1. a-InGaZnO₄ at a low density of 5.24 g/cm³, O atom (bonded to 2 In, 1 Ga and 1 Zn; 2.41 Å from the defect) at an O vacancy (charge +2; the missing O was bonded to 2 In and 2 Zn; nearest metals In at 2.0 Å, Zn at 2.2 Å, Zn at 2.3 Å, Ga at 3.4 Å and Ga at 3.8 Å): r2SCAN (remark: such values missed their lab check; a learned potential made the glass; includes a lasting rearrangement of the glass) C_Q (e²qQ/h) of ¹⁷O 3.55 MHz, EFG tensor asymmetry 0.66